Simulation summary

HSE06 on r2SCAN+rVV10 geometries predicts that layered hexagonal AlN with Hf donors on 6.25% of the cation sublattice and compensating metal-site vacancies on 2.08% of it, flat layers imposed (+2% biaxial strain relative to the wurtzite phase's (0001) plane, one Al44Hf3N48 SQS cell) (remark: not checked against measurements) has a total energy difference with respect to the wurtzite-phase film of 223.2 meV per formula unit. LDA gives AlN with dual cation substitution by Zn (16.7%) and Ti (16.7%) in the layered-hexagonal (h-BN-type) phase, layers held planar (+3% biaxial strain relative to the wurtzite phase's (0001) plane, one Al32Zn8Ti8N48 SQS cell) (remark: not checked against measurements) a total energy difference with respect to the wurtzite-phase film of 109.9 meV per formula unit. LDA gives In-doped layered hexagonal GaN (16.7% of cation sites, layers held flat) (+3% biaxial strain relative to the wurtzite phase's (0001) plane, one Ga40In8N48 SQS cell) (remark: not checked against measurements) a total energy difference with respect to the wurtzite-phase film of 413.1 meV per formula unit. LDA gives Ca-doped layered hexagonal ZnO (25% of cation sites, layers held flat) (+3% biaxial strain relative to the wurtzite phase's (0001) plane, one Zn36Ca12O48 SQS cell) (remark: not checked against measurements) a total energy difference with respect to the wurtzite-phase film of 71.1 meV per formula unit. HSE06 on r2SCAN+rVV10 geometries predicts that AlN with dual cation substitution by Mg (8.33%) and Ti (8.33%) in the layered-hexagonal (h-BN-type) phase, layers held planar (-2% biaxial strain relative to the wurtzite phase's (0001) plane, one Al40Mg4Ti4N48 SQS cell) (remark: not checked against measurements) has a total energy difference with respect to the wurtzite-phase film of 472.4 meV per formula unit. HSE06 on r2SCAN+rVV10 geometries gives layered hexagonal (held flat) AlN with Si on 6.25% of the cation sites and compensating vacancies on 2.08% of the cation sites (clamped to the wurtzite phase's (0001) plane at +2% biaxial strain, one quasi-random Al44Si3N48 cell) (remark: not checked against measurements) a total energy difference with respect to the wurtzite-phase film of 269.1 meV per formula unit.